{"formula": "Ni5GaSe8", "sg": "I-4m2, #119", "case": "selenium-site phosphorus (PSe) (next to 1 Ga and 3 Ni), 1/16 substitution", "xc": "SCAN+rVV10", "average DOS within approximately ±0.4 eV of the Fermi level [states/eV per atom]": 0.579}
{"formula": "HfZr5In6", "sg": "Immm, #71", "case": "zirconium-site scandium (ScZr) (site 3 of 3), 1/15 substitution", "xc": "r2SCAN", "average DOS within approximately ±0.4 eV of the Fermi level [states/eV per atom]": 0.620}
{"formula": "Mg8YZn4", "sg": "I4/mmm, #139", "xc": "r2SCAN", "average DOS within approximately ±0.4 eV of the Fermi level [states/eV per atom]": 0.323}
{"formula": "Y3Sc2Sb3", "sg": "P63/mcm, #193", "case": "yttrium-site lutetium (LuY), 1/12 substitution", "xc": "r2SCAN+SOC", "average DOS within approximately ±0.4 eV of the Fermi level [states/eV per atom]": 0.758}